α-alumina, fluorine at the oxygen position by HSE -> transition level (−/+) above Ev 7.52 eV, transition level (−/+) below Ec 0.59 eV
LiScO2 in I41/amd, Sc vacancy by r²SCAN with HSE06 band edges (remark: further charges may be stable) -> unpaired-electron count n_unp at a net charge of +1 0.00, unpaired-electron count n_unp at a net charge of -2 1, unpaired-electron count n_unp at a net charge of -3 0.00
intermetallic Tb₂Ni₂Sn(110) surface in P4/mbm, #127, Tb termination above 2 Sn by r²SCAN -> E_vac − EF 3.30 eV
Au2(SeO3)2(SeO4) in Cmc21, interstitial Au by r²SCAN+rVV10 with HSE06 band edges (remark: further charges may be stable) -> unpaired-electron count n_unp at a net charge of +2 1, unpaired-electron count n_unp at a net charge of +1 0.00
copper magnesium vanadium oxide (CuMgVO₄) in Cmcm, #63, hydrogen interstitial, in the growth that favours it most by r²SCAN with HSE06 band edges -> formation energy with the Fermi level at midgap 1.31 eV
mercury cadmium sulfide (Hg₃CdS₄) in Pmn2₁, #31, mercury self-interstitial by r²SCAN+rVV10 with HSE06 band edges (remark: further charges may be stable) -> double donor level (+/2+) above Ev 0.87 eV, double donor level (+/2+) below Ec 0.02 eV, donor level (0/+) above Ev 0.89 eV, donor level (0/+) below Ec 0.00 eV
GaN (gallium nitride), hydrogen interstitial complexed with a hydrogen interstitial by HSE -> E_bind ((Hᵢ–Hᵢ)²⁺ formed from Hᵢ⁺ + Hᵢ⁺, > 0 is attractive) -0.28 eV, E_bind ((Hᵢ–Hᵢ)⁰ formed from Hᵢ⁻ + Hᵢ⁺, > 0 is attractive) 1.77 eV
weberite-type La₃TaO₇, oxygen monovacancy, site 16h at 0.12 0.32 0.53 by DD-RSH-CAM (remark: By its imaginary polar vibration the perfect crystal would distort at 0 K, and these numbers are for the undistorted form) -> double donor level (+/2+) above Ev 4.94 eV, double donor level (+/2+) below Ec 1.21 eV, double acceptor level (2−/−) above Ev 5.89 eV, double acceptor level (2−/−) below Ec 0.26 eV
chalcopyrite magnesium silicon arsenide, aluminum at the silicon position by r²SCAN with HSE06 band edges (remark: further charges may be stable) -> unpaired-electron count n_unp at a net charge of 0 1, unpaired-electron count n_unp at a net charge of -1 0.00
indium aluminum nitride (InAl₃N₄) in Cm, #8, carbon at the nitrogen position, site 2a at 0.69 0 0.69, in equilibrium with the phases into which the crystal would decompose by r²SCAN with HSE06 band edges -> E_f(q = +1, EF = E_VBM) 3.78 eV, E_f(q = 0, EF = E_VBM) 4.27 eV, E_f(q = -1, EF = E_VBM) 5.52 eV
perovskite strontium hafnium sulfide, europium at the strontium position by r²SCAN with HSE06 band edges -> luminescence band width at 300 K for capture of an electron by the defect with charge +1 0.28 eV
BaNi₂(PO₄)₂ in R3̄, #148, neutral barium monovacancy, Ba-rich by r²SCAN+U -> change in net magnetic moment 2 μB